Relaxed structures from a DFT study of AlH(CH3) adsorbed on Al-terminated θ-CuAl2(001) precovered with 3.8 (Cp) per nm²

They can include metastable forms and reference structures, such as a clean host or a free molecule. Learned potentials proposed many of the starting structures, and made any amorphous part.

A slab (Al81C36Cu30H39), relaxed in rev-vdW-DF2 with the first 60 atoms held:
186
Lattice="13.5152 0 0 0 13.5152 0 0 0 27.5" pbc="T T F"
Al 2.275 0.068 6
Al 5.474 0.428 6
Al 13.447 2.275 6
Al 3.131 2.635 6
Al 7.681 2.771 6
Al 10.88 3.131 6
Al 5.338 4.978 6
Al 8.537 5.338 6
Al 13.087 5.474 6
Al 2.771 5.834 6
Al 10.744 7.681 6
Al 0.428 8.041 6
Al 4.978 8.177 6
Al 8.177 8.537 6
Al 2.635 10.384 6
Al 5.834 10.744 6
Al 10.384 10.88 6
Al 0.068 11.24 6
Al 8.041 13.087 6
Al 11.24 13.447 6
Cu 0 0 7.218
Cu 9.461 1.352 7.218
Cu 5.406 2.703 7.218
Cu 1.352 4.055 7.218
Cu 10.812 5.406 7.218
Cu 6.758 6.758 7.218
Cu 2.703 8.109 7.218
Cu 12.164 9.461 7.218
Cu 8.109 10.812 7.218
Cu 4.055 12.164 7.218
Al 3.987 0.924 8.435
Al 7.186 1.284 8.435
Al 11.736 1.419 8.435
Al 1.419 1.779 8.435
Al 9.393 3.627 8.435
Al 12.591 3.987 8.435
Al 3.627 4.122 8.435
Al 6.826 4.482 8.435
Al 1.284 6.33 8.435
Al 4.482 6.69 8.435
Al 9.033 6.826 8.435
Al 12.232 7.186 8.435
Al 6.69 9.033 8.435
Al 9.889 9.393 8.435
Al 0.924 9.529 8.435
Al 4.122 9.889 8.435
Al 12.096 11.736 8.435
Al 1.779 12.096 8.435
Al 6.33 12.232 8.435
Al 9.529 12.591 8.435
Cu 0 0 9.653
Cu 9.461 1.352 9.653
Cu 5.406 2.703 9.653
Cu 1.352 4.055 9.653
Cu 10.812 5.406 9.653
Cu 6.758 6.758 9.653
Cu 2.703 8.109 9.653
Cu 12.164 9.461 9.653
Cu 8.109 10.812 9.653
Cu 4.055 12.164 9.653
Al 3.095 2.573 10.743
Al 13.455 2.242 10.819
Al 10.879 3.09 10.765
Al 8.515 5.248 10.809
Al 13.083 5.537 10.803
Al 8.239 8.484 10.776
Al 2.595 10.417 10.81
Al 10.422 10.938 10.844
Al 0.038 11.251 10.816
Al 8.034 13.079 10.789
Al 2.254 0.027 10.875
Al 5.492 0.386 10.872
Al 7.669 2.687 10.891
Al 5.262 4.965 10.886
Al 2.752 5.859 10.931
Al 10.805 7.645 10.908
Al 0.44 8.116 10.877
Al 4.979 8.228 10.895
Al 5.822 10.787 10.946
Al 11.251 13.456 10.918
Cu 9.459 1.333 12.079
Cu 5.405 2.593 12.053
Cu 10.76 5.373 12.133
Cu 6.741 6.698 12.097
Cu 12.224 9.467 12.136
Cu 8.112 10.789 12.086
Cu 4.014 12.219 12.112
Cu 1.315 4.09 12.151
Cu 2.646 8.203 12.184
Cu 0.029 13.487 12.196
Al 12.466 3.766 12.889
Al 9.842 9.269 12.908
Al 6.897 4.365 12.982
Al 1.055 6.449 13.031
Al 3.605 3.797 13.12
Al 6.853 8.926 13.133
Al 3.873 0.961 13.188
Al 4.428 6.785 13.19
Al 3.953 10.029 13.219
Al 9.243 12.657 13.213
Al 7.242 1.266 13.338
Al 1.304 1.846 13.254
Al 8.922 6.498 13.298
Al 6.383 12.206 13.301
Al 11.712 1.219 13.367
Al 9.866 3.355 13.404
Al 12.062 7.161 13.391
Al 12.649 11.531 13.434
Al 1.903 12.269 13.55
Al 0.942 9.467 13.692
C 9.792 8.361 14.731
H 1.044 2.374 14.847
C 7.503 3.774 14.83
Al 0.912 4.196 14.841
C 5.13 10.084 14.91
C 10.323 12.683 14.91
C 3.937 4.505 14.966
H 4.931 0.304 15.148
C 7.035 2.33 15.134
C 4.554 5.925 15.074
H 5.658 5.9 15.141
C 11.213 7.934 15.123
C 6.255 9.05 15.097
C 11.439 11.661 15.13
C 11.052 0.489 15.187
C 9 3.702 15.217
C 8.953 7.155 15.216
C 5.869 11.41 15.151
H 5.958 2.242 15.325
H 11.897 8.778 15.258
H 9.491 9.265 15.317
C 3.879 0.469 15.409
H 4.656 3.8 15.425
H 7.898 7.354 15.43
H 5.917 8.048 15.389
H 3.03 8.508 15.371
H 11.123 10.637 15.36
H 10.396 1.312 15.491
H 9.451 4.66 15.493
H 0.515 7.676 15.451
H 3.194 11.853 15.506
C 2.872 12.902 15.502
H 7.005 4.464 15.553
H 5.237 12.18 15.593
H 11.92 4.755 15.664
C 0.828 8.691 15.732
H 4.413 9.95 15.739
H 9.563 12.531 15.714
C 2.655 4.575 15.818
C 12.817 4.235 16.023
C 2.24 8.97 15.95
C 7.198 9.709 16.022
C 6.998 11.051 16.019
C 12.135 0.139 16.106
C 12.341 12.307 16.093
C 7.913 1.906 16.238
C 9.026 2.686 16.288
H 12.53 3.203 16.281
C 3.92 6.488 16.284
C 9.733 6.623 16.345
C 11.015 7.069 16.297
C 3.544 1.431 16.382
H 2.514 3.658 16.427
C 1.971 13.318 16.532
H 4.133 2.315 16.615
H 7.954 9.189 16.609
H 13.1 11.749 16.631
H 7.586 11.777 16.585
H 12.733 0.866 16.658
C 2.847 5.762 16.675
H 4.27 7.387 16.791
C 0.141 9.364 16.824
H 7.708 1.054 16.89
H 1.135 12.729 16.884
C 2.358 1.043 17.034
H 9.843 2.582 17.003
H 13.136 4.745 16.952
H 11.807 6.803 16.996
H 12.59 9.321 17.032
C 2.373 9.81 17.042
H 9.324 5.957 17.107
H 3.3 10.221 17.442
H 2.202 6.016 17.519
C 1.073 10.035 17.59
H 1.845 1.605 17.814
H 0.859 10.637 18.474

A slab (Al81C36Cu30H39), relaxed in rev-vdW-DF2 with the first 60 atoms held:
186
Lattice="13.5152 0 0 0 13.5152 0 0 0 27.5" pbc="T T F"
Al 2.275 0.068 6
Al 5.474 0.428 6
Al 13.447 2.275 6
Al 3.131 2.635 6
Al 7.681 2.771 6
Al 10.88 3.131 6
Al 5.338 4.978 6
Al 8.537 5.338 6
Al 13.087 5.474 6
Al 2.771 5.834 6
Al 10.744 7.681 6
Al 0.428 8.041 6
Al 4.978 8.177 6
Al 8.177 8.537 6
Al 2.635 10.384 6
Al 5.834 10.744 6
Al 10.384 10.88 6
Al 0.068 11.24 6
Al 8.041 13.087 6
Al 11.24 13.447 6
Cu 0 0 7.218
Cu 9.461 1.352 7.218
Cu 5.406 2.703 7.218
Cu 1.352 4.055 7.218
Cu 10.812 5.406 7.218
Cu 6.758 6.758 7.218
Cu 2.703 8.109 7.218
Cu 12.164 9.461 7.218
Cu 8.109 10.812 7.218
Cu 4.055 12.164 7.218
Al 3.987 0.924 8.435
Al 7.186 1.284 8.435
Al 11.736 1.419 8.435
Al 1.419 1.779 8.435
Al 9.393 3.627 8.435
Al 12.591 3.987 8.435
Al 3.627 4.122 8.435
Al 6.826 4.482 8.435
Al 1.284 6.33 8.435
Al 4.482 6.69 8.435
Al 9.033 6.826 8.435
Al 12.232 7.186 8.435
Al 6.69 9.033 8.435
Al 9.889 9.393 8.435
Al 0.924 9.529 8.435
Al 4.122 9.889 8.435
Al 12.096 11.736 8.435
Al 1.779 12.096 8.435
Al 6.33 12.232 8.435
Al 9.529 12.591 8.435
Cu 0 0 9.653
Cu 9.461 1.352 9.653
Cu 5.406 2.703 9.653
Cu 1.352 4.055 9.653
Cu 10.812 5.406 9.653
Cu 6.758 6.758 9.653
Cu 2.703 8.109 9.653
Cu 12.164 9.461 9.653
Cu 8.109 10.812 9.653
Cu 4.055 12.164 9.653
Al 5.486 0.422 10.809
Al 13.46 2.259 10.808
Al 10.904 3.1 10.82
Al 8.515 5.284 10.806
Al 13.102 5.463 10.801
Al 10.728 7.7 10.794
Al 0.442 7.992 10.839
Al 5.027 8.267 10.849
Al 8.183 8.562 10.788
Al 2.641 10.407 10.786
Al 0.085 11.234 10.787
Al 8.022 13.101 10.833
Al 3.112 2.567 10.85
Al 7.66 2.74 10.869
Al 5.383 4.955 10.939
Al 2.788 5.816 10.937
Al 10.396 10.897 10.9
Al 11.222 13.435 10.916
Al 2.244 0.055 10.956
Al 5.872 10.798 10.959
Cu 9.457 1.372 12.033
Cu 1.354 4.078 12.134
Cu 10.782 5.369 12.104
Cu 6.825 6.788 12.059
Cu 2.741 8.099 12.138
Cu 12.181 9.427 12.099
Cu 4.055 12.197 12.078
Cu 5.439 2.679 12.174
Cu 8.157 10.836 12.193
Cu 13.469 13.466 12.207
Al 12.53 3.9 13.022
Al 4.559 6.695 13.027
Al 9.133 6.938 13.011
Al 12.295 7.093 12.995
Al 1.045 9.671 12.975
Al 9.362 3.591 13.143
Al 3.557 3.875 13.206
Al 4.012 9.976 13.187
Al 4.207 0.834 13.294
Al 6.87 4.547 13.307
Al 10.034 9.492 13.34
Al 9.138 12.806 13.341
Al 11.612 1.311 13.359
Al 7.254 1.396 13.38
Al 0.885 1.95 13.379
Al 1.352 6.355 13.399
Al 7.209 8.858 13.376
Al 12.509 11.482 13.376
Al 1.861 12.201 13.417
Al 6.283 12.219 13.357
C 4.693 5.746 14.827
C 3.078 0.785 15.009
C 5.037 10.063 14.95
C 3.787 4.543 15.124
C 9.411 0.194 15.173
C 10.724 1.027 15.213
C 1.872 1.748 15.163
C 6.089 5.211 15.153
H 0.47 7.533 15.161
C 6.215 9.081 15.16
C 5.707 11.435 15.21
C 8.263 1.241 15.269
C 2.408 12.926 15.268
H 2.766 4.792 15.435
H 6.818 5.982 15.435
C 10.54 10.46 15.428
H 9.56 10.938 15.449
C 11.821 11.188 15.406
H 2.119 2.773 15.464
H 4.419 6.559 15.537
C 1.192 6.759 15.473
H 5.918 8.072 15.48
C 10.295 2.392 15.568
C 8.928 2.508 15.594
H 5.031 12.215 15.588
H 8.831 5.616 15.65
H 3.083 12.149 15.658
H 11.856 12.246 15.686
H 3.794 0.992 15.838
H 10.993 3.207 15.776
H 13.354 4.95 15.781
H 4.286 9.879 15.755
H 11.508 0.639 15.884
H 7.435 0.968 15.943
H 8.398 3.412 15.89
C 10.794 9.169 15.931
C 12.795 10.257 15.932
H 9.364 13 16.017
C 0.953 1.045 16.087
C 4.551 3.722 16.067
C 5.852 4.119 16.107
H 10.047 8.395 16.107
C 7.128 9.796 16.083
H 0.336 10.474 16.084
C 6.844 11.124 16.098
C 1.261 13.241 16.147
C 0.629 5.592 16.174
H 2.798 8.183 16.195
C 12.178 9.042 16.205
H 11.431 5.597 16.349
C 2.23 7.269 16.37
H 0.119 1.531 16.597
C 9.228 5.973 16.6
H 12.658 8.153 16.608
H 7.947 9.312 16.618
H 4.127 2.905 16.652
H 6.614 3.674 16.748
H 7.397 11.88 16.659
H 0.722 12.502 16.742
C 10.587 5.831 16.998
C 1.338 5.394 17.335
C 2.318 6.445 17.465
C 8.511 6.589 17.64
H 7.435 6.755 17.661
H 12.661 3.31 18.011
H 1.211 4.566 18.034
C 10.693 6.38 18.339
H 3.019 6.549 18.294
Al 10.271 4.237 18.376
H 11.57 2.031 18.602
C 11.833 3.097 18.705
H 8.782 3.85 18.743
C 9.399 6.835 18.704
H 11.63 6.568 18.864
H 12.227 3.235 19.726
H 9.135 7.262 19.669

A slab (Al81C36Cu30H39), relaxed in rev-vdW-DF2 with the first 60 atoms held:
186
Lattice="13.5152 0 0 0 13.5152 0 0 0 27.5" pbc="T T F"
Al 2.275 0.068 6
Al 5.474 0.428 6
Al 13.447 2.275 6
Al 3.131 2.635 6
Al 7.681 2.771 6
Al 10.88 3.131 6
Al 5.338 4.978 6
Al 8.537 5.338 6
Al 13.087 5.474 6
Al 2.771 5.834 6
Al 10.744 7.681 6
Al 0.428 8.041 6
Al 4.978 8.177 6
Al 8.177 8.537 6
Al 2.635 10.384 6
Al 5.834 10.744 6
Al 10.384 10.88 6
Al 0.068 11.24 6
Al 8.041 13.087 6
Al 11.24 13.447 6
Cu 0 0 7.218
Cu 9.461 1.352 7.218
Cu 5.406 2.703 7.218
Cu 1.352 4.055 7.218
Cu 10.812 5.406 7.218
Cu 6.758 6.758 7.218
Cu 2.703 8.109 7.218
Cu 12.164 9.461 7.218
Cu 8.109 10.812 7.218
Cu 4.055 12.164 7.218
Al 3.987 0.924 8.435
Al 7.186 1.284 8.435
Al 11.736 1.419 8.435
Al 1.419 1.779 8.435
Al 9.393 3.627 8.435
Al 12.591 3.987 8.435
Al 3.627 4.122 8.435
Al 6.826 4.482 8.435
Al 1.284 6.33 8.435
Al 4.482 6.69 8.435
Al 9.033 6.826 8.435
Al 12.232 7.186 8.435
Al 6.69 9.033 8.435
Al 9.889 9.393 8.435
Al 0.924 9.529 8.435
Al 4.122 9.889 8.435
Al 12.096 11.736 8.435
Al 1.779 12.096 8.435
Al 6.33 12.232 8.435
Al 9.529 12.591 8.435
Cu 0 0 9.653
Cu 9.461 1.352 9.653
Cu 5.406 2.703 9.653
Cu 1.352 4.055 9.653
Cu 10.812 5.406 9.653
Cu 6.758 6.758 9.653
Cu 2.703 8.109 9.653
Cu 12.164 9.461 9.653
Cu 8.109 10.812 9.653
Cu 4.055 12.164 9.653
Al 10.872 3.105 10.747
Al 5.519 0.415 10.778
Al 13.413 2.271 10.783
Al 3.125 2.565 10.793
Al 8.488 5.272 10.848
Al 13.102 5.557 10.768
Al 10.711 7.714 10.839
Al 4.962 8.168 10.826
Al 2.574 10.414 10.803
Al 5.839 10.712 10.832
Al 10.427 10.959 10.838
Al 0.051 11.264 10.807
Al 8.056 13.094 10.796
Al 2.275 0.044 10.873
Al 7.707 2.742 10.928
Al 5.347 4.976 10.88
Al 2.813 5.85 10.866
Al 0.458 8.136 10.881
Al 8.129 8.549 10.93
Al 11.277 13.452 10.923
Cu 9.494 1.321 12.048
Cu 5.474 2.628 12.107
Cu 1.33 4.121 12.111
Cu 10.771 5.415 12.098
Cu 2.667 8.161 12.14
Cu 12.25 9.503 12.13
Cu 4.06 12.193 12.103
Cu 0.042 0.002 12.163
Cu 6.703 6.799 12.19
Cu 8.12 10.813 12.157
Al 12.463 3.83 12.873
Al 3.68 4.098 12.94
Al 1.176 6.421 13.042
Al 9.944 9.371 12.986
Al 4.191 9.913 12.994
Al 6.404 12.431 12.985
Al 1.363 1.857 13.067
Al 8.989 6.751 13.079
Al 12.222 7.175 13.107
Al 4.129 0.883 13.218
Al 6.792 4.482 13.186
Al 9.437 12.665 13.202
Al 11.737 1.306 13.34
Al 9.741 3.438 13.258
Al 7.309 1.377 13.406
Al 12.716 11.563 13.429
Al 1.927 12.14 13.355
Al 4.557 7.2 13.454
Al 6.757 9.14 13.504
Al 1.026 9.477 13.613
H 1.11 2.332 14.681
Al 0.953 4.112 14.843
C 4.005 4.631 14.834
C 8.726 3.339 15.005
C 9.906 8.641 15.043
C 10.486 12.797 14.963
H 4.772 3.89 15.138
C 7.561 4.35 15.136
C 11.171 0.648 15.2
C 4.545 6.044 15.184
H 12.082 9.12 15.224
C 11.657 11.815 15.185
C 7.968 2.009 15.264
H 5.645 6.039 15.299
C 9.228 7.351 15.256
C 11.291 8.383 15.283
H 5.688 9.962 15.331
C 3.813 0.776 15.36
H 7.867 5.373 15.372
H 0.851 7.793 15.387
H 3.402 8.599 15.407
H 9.409 9.572 15.368
C 2.518 0.114 15.472
H 1.547 0.602 15.477
H 8.169 7.293 15.502
H 11.334 10.831 15.538
H 7.713 11.686 15.542
H 8.599 1.169 15.589
H 10.513 1.451 15.557
H 3.948 1.84 15.579
C 10.202 6.405 15.622
C 11.474 7.025 15.587
C 6.711 9.649 15.599
C 2.762 4.433 15.721
C 1.158 8.823 15.653
C 2.74 12.291 15.815
H 9.742 12.624 15.774
C 4.789 13.296 15.75
H 5.858 13.468 15.846
H 9.421 3.492 15.868
H 10.02 5.367 15.883
H 12.417 6.557 15.854
H 12.023 4.007 15.98
C 2.578 8.942 16.028
C 4.142 12.096 15.987
C 12.307 0.346 16.09
C 7.572 10.743 16.069
H 1.966 11.566 16.053
C 12.579 12.533 16.098
H 2.756 3.428 16.198
C 6.702 3.74 16.181
C 6.943 2.408 16.251
C 13.075 4.107 16.278
H 4.614 11.174 16.306
C 3.861 6.37 16.456
H 12.866 1.109 16.633
H 13.393 12.046 16.635
C 2.87 5.497 16.743
H 6.188 7.729 16.705
C 6.759 8.655 16.682
H 5.991 4.292 16.797
C 0.447 9.379 16.822
H 6.443 1.72 16.935
H 13.321 3.234 16.908
H 13.179 4.996 16.923
H 12.886 9.406 16.969
H 4.126 7.212 17.09
C 2.686 9.522 17.265
C 8.133 10.387 17.272
H 2.227 5.559 17.624
C 7.629 9.09 17.651
H 3.612 9.747 17.794
C 1.363 9.793 17.757
H 8.842 10.982 17.849
H 7.903 8.548 18.556
H 1.128 10.247 18.719

A slab (Al80C35Cu30H35), relaxed in rev-vdW-DF2 with the first 60 atoms held:
180
Lattice="13.5152 0 0 0 13.5152 0 0 0 27.5" pbc="T T F"
Al 2.275 0.068 6
Al 5.474 0.428 6
Al 13.447 2.275 6
Al 3.131 2.635 6
Al 7.681 2.771 6
Al 10.88 3.131 6
Al 5.338 4.978 6
Al 8.537 5.338 6
Al 13.087 5.474 6
Al 2.771 5.834 6
Al 10.744 7.681 6
Al 0.428 8.041 6
Al 4.978 8.177 6
Al 8.177 8.537 6
Al 2.635 10.384 6
Al 5.834 10.744 6
Al 10.384 10.88 6
Al 0.068 11.24 6
Al 8.041 13.087 6
Al 11.24 13.447 6
Cu 0 0 7.218
Cu 9.461 1.352 7.218
Cu 5.406 2.703 7.218
Cu 1.352 4.055 7.218
Cu 10.812 5.406 7.218
Cu 6.758 6.758 7.218
Cu 2.703 8.109 7.218
Cu 12.164 9.461 7.218
Cu 8.109 10.812 7.218
Cu 4.055 12.164 7.218
Al 3.987 0.924 8.435
Al 7.186 1.284 8.435
Al 11.736 1.419 8.435
Al 1.419 1.779 8.435
Al 9.393 3.627 8.435
Al 12.591 3.987 8.435
Al 3.627 4.122 8.435
Al 6.826 4.482 8.435
Al 1.284 6.33 8.435
Al 4.482 6.69 8.435
Al 9.033 6.826 8.435
Al 12.232 7.186 8.435
Al 6.69 9.033 8.435
Al 9.889 9.393 8.435
Al 0.924 9.529 8.435
Al 4.122 9.889 8.435
Al 12.096 11.736 8.435
Al 1.779 12.096 8.435
Al 6.33 12.232 8.435
Al 9.529 12.591 8.435
Cu 0 0 9.653
Cu 9.461 1.352 9.653
Cu 5.406 2.703 9.653
Cu 1.352 4.055 9.653
Cu 10.812 5.406 9.653
Cu 6.758 6.758 9.653
Cu 2.703 8.109 9.653
Cu 12.164 9.461 9.653
Cu 8.109 10.812 9.653
Cu 4.055 12.164 9.653
Al 2.288 0.048 10.841
Al 13.409 2.264 10.817
Al 3.138 2.615 10.821
Al 10.877 3.112 10.808
Al 5.356 4.952 10.817
Al 8.495 5.248 10.823
Al 13.089 5.492 10.822
Al 2.794 5.809 10.798
Al 4.984 8.18 10.806
Al 2.6 10.385 10.844
Al 5.847 10.711 10.834
Al 10.445 10.956 10.85
Al 0.071 11.249 10.796
Al 8.027 13.106 10.797
Al 5.468 0.438 10.866
Al 10.771 7.668 10.882
Al 0.448 8.058 10.907
Al 8.159 8.517 10.923
Al 11.26 13.475 10.945
Al 7.632 2.734 10.964
Cu 9.453 1.352 12.074
Cu 1.361 4.037 12.07
Cu 10.79 5.385 12.122
Cu 2.662 8.094 12.139
Cu 12.274 9.469 12.113
Cu 8.151 10.797 12.139
Cu 4.065 12.129 12.096
Cu 5.338 2.658 12.222
Cu 6.739 6.767 12.154
Cu 0.019 13.497 12.164
Al 1.509 1.768 12.993
Al 4.373 6.542 12.983
Al 9.952 9.319 12.971
Al 4.236 9.8 13.023
Al 6.403 12.36 13.007
Al 12.565 3.876 13.066
Al 1.257 6.222 13.142
Al 9.516 3.537 13.217
Al 8.95 6.602 13.176
Al 12.27 7.132 13.198
Al 9.408 12.665 13.204
Al 1.918 12.112 13.315
Al 4.067 0.762 13.352
Al 7.223 1.349 13.397
Al 11.709 1.359 13.361
Al 6.224 4.636 13.433
Al 6.79 9.061 13.438
Al 12.688 11.528 13.403
Al 3.426 3.931 13.453
Al 1.056 9.472 13.537
C 10.065 8.274 14.771
C 8.442 3.451 14.958
C 10.463 12.748 14.955
H 0.627 7.828 15.137
C 11.448 7.787 15.091
C 11.136 0.603 15.201
C 7.802 2.068 15.24
C 7.242 4.403 15.198
C 9.178 7.112 15.171
H 6.094 10.294 15.21
C 11.642 11.769 15.164
H 3.284 8.046 15.308
H 12.206 8.543 15.293
H 9.774 9.162 15.381
H 1.562 0.095 15.477
C 3.84 0.324 15.457
H 7.503 5.425 15.492
H 8.15 7.336 15.478
C 1.138 8.73 15.529
C 6.783 9.487 15.513
H 11.347 10.758 15.483
C 2.548 13.145 15.488
H 8.51 1.297 15.58
H 10.465 1.393 15.569
C 2.929 3.741 15.56
C 1.668 3.04 15.732
H 3.929 1.361 15.789
H 1.548 1.962 15.765
H 9.201 3.642 15.753
C 2.631 5.134 15.819
H 9.718 12.571 15.767
H 3.89 3.313 15.863
H 3.368 5.928 15.9
H 5.317 7.796 15.946
C 2.777 11.82 15.872
C 4.807 12.855 15.887
C 0.666 3.969 15.972
C 1.261 5.269 16.023
C 9.985 6.255 16.009
C 11.299 6.648 15.972
C 2.524 8.479 15.955
H 2.006 11.071 16.035
H 5.869 13.048 16.033
C 12.282 0.303 16.08
H 13.127 3.743 16.136
C 4.168 11.642 16.102
C 12.564 12.49 16.075
C 6.721 2.366 16.206
C 6.408 3.684 16.188
H 8.474 10.854 16.153
H 0.762 6.196 16.297
C 6.184 8.374 16.266
C 7.879 9.963 16.359
H 4.622 10.718 16.443
H 12.118 6.156 16.495
H 12.845 1.066 16.623
H 9.599 5.413 16.582
H 13.394 12.011 16.597
C 0.495 9.3 16.725
H 6.24 1.614 16.834
H 5.634 4.169 16.785
H 12.96 9.572 16.817
C 2.685 8.885 17.255
C 6.925 8.164 17.406
C 7.964 9.161 17.473
C 1.424 9.392 17.733
H 3.612 8.852 17.826
H 6.765 7.371 18.136
H 8.694 9.254 18.277
H 1.244 9.792 18.73
